First-principles data

Compound, Symmetry, Method, Remark, Bulk modulus K [GPa], measured
trigonal Se, -, PBE, doubtful: it relaxed to a cell whose proportions differ from the given one's by over 8%, 9, "bulk modulus = 7.9 GPa (hexagonal, piston displacement)"
InGa3N4, P-4m2, PET-OMat-S+D3(BJ) (machine-learned potential), -, 160, -